Calculations on Cs4Se7Si4Te3 (Cc) with r2SCAN+rVV10 yield a heat of formation of -0.89 eV/atom.
Calculations on Sb3Se6Y (P21/c) with r2SCAN yield an atomic volume of 29.9 Å3/atom.
Calculations on LiH (Fm-3m) with HSE06 (remark: or more) yield a minimum vertical separation between the two highest valence bands near the VBM (HSE06) of 3.00 eV.
With HSE06, we obtain for platinum titanium oxide (Pt2TiO6) (P2/m) a calculated VBM–CBM gap of 3.06 eV.
Calculations on the (3 0 1) facet of lead molybdenum telluride (PbMo3Te3) (Imma) with r2SCAN+rVV10 yield a γ_surf of 0.34 J/m^2.
Calculations on SiPN3 (Cc) with r2SCAN yield a density of 2.99 g cm⁻³ and a cohesive energy per atom of 5.30 eV/atom.
Calculations on Pd3Zn4 intermetallic (Immm) with r2SCAN yield a magnetization M of 0.00 μB/atom.
Calculations on Co9Al7 intermetallic (Pm-3m) with r2SCAN yield an atomic volume of 11.4 Å3/atom.
Calculations on Cs2Cd5SnSe8 (Cc) with r2SCAN+rVV10 yield a modulus of rigidity of 10 GPa and a Young's modulus of 27 GPa.
Calculations on aluminum vanadium oxide (AlVO4) (Cmcm) (temperature: 300, mass of: Al, mass: 88.9) with Boltzmann equation in the hybrid HSE06, with Al's mass set to 88.9 yield a relative coherence contribution to the lattice thermal conductivity at room temperature (BTE, HSE06, mass of one element modified) of 2.10 %, a Γ_4ph/Γ_total of heat-carrying modes (300 K, BTE, HSE06, modified mass for one element) of 2.8 %, a κ_L-weighted median phonon MFP at room temperature (HSE06 BTE, one element's atomic mass modified) of 67.3 nm, a κ_L along a at room temperature (HSE06 BTE, one element's mass changed) of 17.59 W/(m K), a κ_L along b at room temperature (BTE, HSE06, one element's mass modified) of 14.57 W/(m K) and a HSE06 phonon thermal conductivity in the c direction at room temperature from the Boltzmann transport equation with the mass of one atomic species changed of 12.28 W/(m K).
With r2SCAN+rVV10, we obtain for Sb3Se4 (C2/m) a magnetization M of 0.00 μB/atom.
Experiment gives BeSe (F-43m) a cohesive energy of 725 kJ/mol (heats of formation). Experiment gives BeSe (sphalerite, F-43m) a density of 4.315 g/cm³. With r2SCAN, we obtain for wurtzite BeSe a density of 4.23 g cm⁻³, an energy above the convex hull of competing phases of 7 meV atom⁻¹ and a cohesive energy per atom of 4.10 eV/atom.
With HSE06, we obtain for sphene (CaO5SiTi) (C2/c) a calculated VBM–CBM gap of 4.73 eV.
With r2SCAN, we obtain for the (10-14) surface of KLuO2 (R-3m) an ionization energy of 3.84 eV.
Calculations on AgTe (Fm-3m) with r2SCAN+rVV10 yield a magnetization M of 0.00 μB/atom.
Calculations on copper beryllium fluoride (CuBeF4) (C2/c) (temperature: 300) with HSE06 (remark: without scattering by spins) yield a largest eigenvalue of the κ_l tensor at room temperature (HSE06 + BTE) of 4.85 W/(m K), a Tr(κ_L)/3 of the isotope-pure crystal at room temperature from the phonon Boltzmann equation with HSE06 of 3.15 W/(m K), a HSE06 lattice thermal conductivity in the a direction at room temperature from the phonon BTE of 3.21 W/(m K), a b-axis lattice thermal conductivity at room temperature (HSE06, phonon BTE) of 3.32 W/(m K) and a HSE06 lattice thermal conductivity κ_lat in the c direction at room temperature from the phonon Boltzmann equation of 2.37 W/(m K).
Calculations on Ti2TaVC4 (P63/mmc) with PBEsol yield an atomic volume of 9.8 Å3/atom.
Calculations on copper oxide (Cu64O) (Amm2) with r2SCAN yield a modulus of rigidity of 51 GPa and a Young's modulus of 138 GPa.
Calculations on Cd2I4Te3 (P-3m1) with r2SCAN+D4 yield a density of 5.69 g cm⁻³ and an energy above the convex hull of competing phases of 37 meV atom⁻¹.
Calculations on rhenium beryllium boride (Re2BeB3) (P3m1) with r2SCAN yield a calculated VBM–CBM gap of 0.00 eV.
Calculations on AsFeO4 (I41md) with r2SCAN+U yield a calculated direct band gap of 1.36 eV.
With r2SCAN, we obtain for Sc3TaN4 (Cmmm) a modulus of rigidity of 187 GPa and a Young's modulus of 449 GPa.
With r2SCAN+rVV10, we obtain for Na2TlBi intermetallic (Fm-3m) a heat of formation of -0.37 eV/atom.
Calculations on delafossite CuRhO2 (R-3m) (temperature: 300) with HSE06 yield a HSE06 lattice thermal conductivity κ_lat in the c direction at room temperature from the phonon Boltzmann equation of 101.82 W/(m K).